First-principles data

Q: What does DFT-LDA give for orthorhombic InGa2As2Sb (Imm2, No. 44) (+2% biaxial strain in the (001) plane)?
A: The E(ε) − E(0) is 5.735 meV atom⁻¹ and the direction-averaged in-plane stress σip (positive for tension) is 1.744 GPa.